## orthorhombic Ta3LiO8 (space group No. 59)
PBEsol results
theoretical density: 7.032 g cm⁻³
average nearest-neighbor distance ⟨d_NN⟩: 1.866 Å
a-axis length: 3.776 Å
lattice parameter b: 8.666 Å
lattice parameter c: 9.781 Å
mean distance between the lithium site and the 5 closest atoms: 2.304 Å

## NbP (space group P-6m2)
PBE results
ΔH_f: -1.04 eV/atom

## In6Sn (space group C2/m), -1.5% biaxial strain in the (001) plane
PBEsol results
remark: doubtful: the k-mesh, or the interpolation on it, may be too coarse
DOS near E_F (about ±0.2 eV): 0.446 states/eV per atom

## Hg5Se4Te (space group Imm2)
PET-OMAD-S (machine-learned potential) results
Voigt–Reuss–Hill shear modulus: 13.15 GPa
isotropic Young's modulus in the Voigt–Reuss–Hill (VRH) scheme: 36.06 GPa
ν_VRH: 0.371
polycrystalline P-wave velocity: 2.823 km/s
transverse acoustic velocity v_T in polycrystalline form: 1.280 km/s
elastic Debye temperature θ_D: 138.4 K

## LiAgNiF4 (space group P4122)
PBE+U results
magnetic moment: 0.29 Bohr magnetons per atom

## InBi3Te3 (space group R3m), +3% biaxial strain in the (0001) plane
PBE+D3(BJ) results
calculated band gap: 0.00 eV

## rhombohedral WHfAg2S6 (space group No. 146)
rev-vdW-DF2 results
remark: doubtful: it includes the strain energy of another functional's geometry
ΔH_f: -0.69 eV/atom

## monoclinic Ge4SSe3 (space group No. 6), +2.4% (001) biaxial strain
rev-vdW-DF2 results
V/N: 23.7 A^3/atom

## tetragonal KCsBrI (space group No. 99)
PBEsol results
K_0: 10 GPa

## trigonal K3As5O9 (space group No. 157)
PBE results
remark: doubtful
hole effective mass m_h* harmonically averaged over directions: 2.156 mₑ

## GaTlSSe, freestanding sheet
HSEsol results
calculated min. direct gap: 2.266 eV

## Zr10CrSb5 (space group I422), +1% uniaxial strain along [110]
PBEsol results
DOS near E_F (about ±0.4 eV): 0.842 states/eV per atom
total energy per atom referenced to zero strain: 1.269 meV per atom
uniaxial normal stress (compression negative): 1.985 GPa

## CrMoO6, sheet, +0.5% biaxial strain in its plane
LDA results
remark: doubtful
valence band maximum below the vacuum level: 8.82 eV

## trigonal Sn2TaS5Se (space group No. 156)
r2SCAN+rVV10 results
DOS near E_F (about ±0.2 eV): 0.237 states/eV per atom

## RuIrSi4 (space group P4/mmm), +1% biaxial strain in the (110) plane
PET-OMat-S (machine-learned potential) results
remark: doubtful: it relaxed to a cell whose proportions differ from the given one's by over 8%
total energy per atom referenced to zero strain: 1.612 meV per atom
average of the two in-plane principal stresses (tension taken as positive): 1.762 GPa

## trigonal AlGaNSb (space group No. 156)
PBE results
ΔH_f: -0.19 eV/atom

## cubic lead titanate, starting from the Pm-3m structure
PBE results
Voigt–Reuss–Hill shear modulus: 91.02 GPa
isotropic Young's modulus in the Voigt–Reuss–Hill (VRH) scheme: 232.2 GPa
total-energy difference E − E_P4mm: 41.22 meV per atom
ν_VRH: 0.276
polycrystalline P-wave velocity: 6.041 km/s
measured: PbTiO3 (P4mm): Young's modulus 81 GPa (298 K); PbTiO3 (phase not stated): Poisson's ratio 0.2 (approximate, ceramic with PbTiO3 main phase)

## TiSe2 (titanium diselenide), freestanding sheet, keeping the TiS2 lattice
PBE+rVV10L results
remark: doubtful: so small a gap may close between the k-points
calculated band gap: 0.10 eV

## BeAl (space group P-6m2), at 8 GPa
SevenNet-0 (machine-learned potential) results
V/N: 12.0 A^3/atom

## Sn4GeC3 (space group P-43m)
MACE-MPA-0 (machine-learned potential) results
V/N: 19.2 A^3/atom

## orthorhombic SrTiO3 (strontium titanate) (space group No. 38)
LDA results
calculated band gap: 1.85 eV
measured: SrTiO3 (cubic perovskite, Pm-3m): band gap 3.2 eV

## PbRuO3 (space group Pm-3m)
PBE results
elastic stiffness coefficient c44: 59.28 GPa
maximum site-projected spin moment: 0.993 μ_B
ν_VRH: 0.333
polycrystalline P-wave velocity: 5.111 km/s
transverse acoustic velocity v_T in polycrystalline form: 2.557 km/s
elastic Debye temperature θ_D: 366.0 K

## trigonal CdPb2Br6 (space group No. 156)
LDA results
calculated band gap: 2.06 eV

## rhombohedral NbTiCSi (space group No. 160)
PBEsol results
V/N: 13.3 A^3/atom

## trigonal Al2InBP4 (space group No. 156), uniaxial [0001] strain of +0.75%
HSE06@PBE results
calculated min. direct gap: 0.953 eV

## orthorhombic Pt2TaSi3 (space group No. 26)
PET-OMat-S (machine-learned potential) results
Voigt–Reuss–Hill shear modulus: 78.51 GPa
isotropic Young's modulus in the Voigt–Reuss–Hill (VRH) scheme: 204.3 GPa
ν_VRH: 0.301
polycrystalline P-wave velocity: 4.863 km/s
transverse acoustic velocity v_T in polycrystalline form: 2.595 km/s
elastic Debye temperature θ_D: 345.7 K

## rhombohedral Mn2W3C (space group No. 155)
PBE results
a-axis length: 9.582 Å
lattice parameter c: 11.72 Å

## monoclinic GaCuCl2Br2 (space group No. 8)
PET-MAD-S 1.6+D3(BJ) (machine-learned potential) results
remark: without LO-TO splitting
highest-frequency Γ mode without LO–TO splitting: 277 cm-1

## orthorhombic Si3GeTa2 (space group No. 22)
PBE results
ΔH_f: 0.21 eV/atom

## orthorhombic LaSO (space group No. 64), uniaxial [100] strain of -0.75%
PBEsol+D3(BJ) results
remark: doubtful
hole effective mass m_h* harmonically averaged over directions: 0.909 mₑ

## tetragonal Nb2SnSrO6 (space group No. 123)
LDA results
DOS near E_F (about ±0.2 eV): 0.302 states/eV per atom

## hexagonal MoWSe2Te2 (space group No. 187), -2.25% (0001) biaxial strain
optB88-vdW results
total energy per atom referenced to zero strain: 13.94 meV per atom
average of the two in-plane principal stresses (tension taken as positive): -4.210 GPa